First-principles data

At the HSE06 hybrid DFT level, beryllium in an interstitial position (Be_i) in diamond cubic Si (net spin 0 μB at charge +2 and 1 μB at charge +1) (remark: such energies were too low in their lab check) shows a vertical photoluminescence energy for electron capture at charge +2 of 0.70 eV, a vertical photoionization energy for electron emission from charge state +1 of 0.86 eV, an Eem^vert (h⁺ capture, initial q = +1) of 0.28 eV and a vertical photoionization energy for hole emission from charge state +2 of 0.44 eV. At the HSE06 hybrid DFT level, substitutional cadmium on the silicon site (Cd_Si) in 4H-SiC (P6_3mc, #186) (on the hexagonal site of Si, net spin 1 μB at charge -1 and 0 μB at charge -2) (remark: such energies were too low in their lab check) shows a vertical photoluminescence energy for electron capture at charge -1 of 1.40 eV, a vertical photoionization energy for electron emission from charge state -2 of 2.03 eV, an Eem^vert (h⁺ capture, initial q = -2) of 1.11 eV and a vertical photoionization energy for hole emission from charge state -1 of 1.74 eV. According to HSE06 hybrid DFT, substitutional palladium on the aluminum site (Pd_Al) in α-Al2O3 (net spin 1 μB at charge 0 and 2 μB at charge -1) (remark: such energies were too low in their lab check) has a vertical photoluminescence energy for electron capture at charge 0 of 3.02 eV, a vertical photoionization energy for electron emission from charge state -1 of 5.87 eV, an Eem^vert (h⁺ capture, initial q = -1) of 2.24 eV and a vertical photoionization energy for hole emission from charge state 0 of 5.10 eV. According to DD-r2SCAN, substitutional silver on the hafnium site (Ag_Hf) in monoclinic HfO2 (P2_1/c, #14) (net spin 0 μB at charge -1 and 1 μB at charge -2) (remark: such values missed their lab check) has a vertical photoluminescence energy for electron capture at charge -1 of 2.89 eV and a vertical photoionization energy for electron emission from charge state -2 of 5.38 eV. According to r2SCAN meta-GGA, the hydrogen-fluorine pair (H_i–F_i) in InGaZnO4 (P2/m, #10) (with its cations ordered, net spin 1 μB at charge +1 and 0 μB at charge 0) (remark: the same atoms are lower as another defect; one charge would lose its carrier to a band; such energies were too low in their lab check) has a vertical photoluminescence energy for electron capture at charge +1 of 0.85 eV and a vertical photoionization energy for hole emission from charge state +1 of 0.95 eV. At the DD-r2SCAN level, substitutional platinum on the silicon site (Pt_Si) in β-Si3N4 (net spin 1 μB at charge +1 and 0 μB at charge 0) (remark: a lower electronic state was found; such values missed their lab check) shows a vertical photoluminescence energy for electron capture at charge +1 of 4.95 eV, a vertical photoionization energy for electron emission from charge state 0 of 6.23 eV, an Eem^vert (h⁺ capture, initial q = 0) of 0.72 eV and a vertical photoionization energy for hole emission from charge state +1 of 2.00 eV. At the r2SCAN meta-GGA level, substitutional carbon on the silicon site (C_Si) in α-quartz SiO2 (P3_221, #154) (net spin 1 μB at charge +1 and 0 μB at charge 0) (remark: such energies were too low in their lab check) shows a vertical photoluminescence energy for electron capture at charge +1 of 3.85 eV and a vertical photoionization energy for hole emission from charge state +1 of 2.75 eV. According to HISS, substitutional rhenium on the zirconium site (Re_Zr) in monoclinic ZrO2 (P2_1/c, #14) (net spin 3 μB at charge 0 and 2 μB at charge -1) (remark: the host also self-traps holes; such values missed their lab check) has an Eem^vert (h⁺ capture, initial q = -1) of 4.33 eV and a vertical photoionization energy for hole emission from charge state 0 of 6.10 eV. At the HISS level, substitutional lithium on the gallium site (Li_Ga) in wurtzite GaN (P6_3mc, #186) (net spin 2 μB at charge 0 and 1 μB at charge -1) (remark: such values missed their lab check) shows a vertical photoluminescence energy for electron capture at charge 0 of 2.19 eV, a vertical photoionization energy for electron emission from charge state -1 of 3.82 eV, an Eem^vert (h⁺ capture, initial q = -1) of 0.24 eV and a vertical photoionization energy for hole emission from charge state 0 of 1.87 eV. According to r2SCAN meta-GGA, substitutional silicon on the nitrogen site (Si_N) in w-AlN (net spin 1 μB at charge 0 and 0 μB at charge -1) (remark: such energies were too low in their lab check) has a vertical photoluminescence energy for electron capture at charge 0 of 1.78 eV, a vertical photoionization energy for electron emission from charge state -1 of 3.13 eV, an Eem^vert (h⁺ capture, initial q = -1) of 1.77 eV and a vertical photoionization energy for hole emission from charge state 0 of 3.13 eV. According to HISS, C on O's site in beta-Ga2O3 (C2/m) (on the O site with 3 Ga neighbours at a mean 1.91 Å, net spin 1 μB at charge +3 and 0 μB at charge +2, in a metastable form at charge +3) (remark: it has rearranged away from the named sites; one charge is never the lowest (negative U); such values missed their lab check) has a vertical photoluminescence energy for electron capture at charge +3 of 1.47 eV and a vertical photoionization energy for electron emission from charge state +2 of 4.60 eV. At the HSE06 hybrid DFT level, iridium in an interstitial position (Ir_i) in cubic GaAs (net spin 1 μB at charge +2 and 2 μB at charge +1) (remark: the spin is unsure; such energies were too low in their lab check) shows a vertical photoluminescence energy for electron capture at charge +2 of 1.08 eV, a vertical photoionization energy for electron emission from charge state +1 of 1.30 eV, an Eem^vert (h⁺ capture, initial q = +1) of 0.05 eV and a vertical photoionization energy for hole emission from charge state +2 of 0.27 eV. According to r2SCAN meta-GGA, substitutional nickel on the silicon site (Ni_Si) in zinc-blende SiGe (an ordered alloy, net spin 1 μB at charge +1 and 2 μB at charge 0) (remark: the same atoms are lower as another defect; the spin is unsure; such energies were too low in their lab check) has a vertical photoluminescence energy for electron capture at charge +1 of 0.69 eV, a vertical photoionization energy for electron emission from charge state 0 of 0.75 eV and a vertical photoionization energy for hole emission from charge state +1 of 0.08 eV.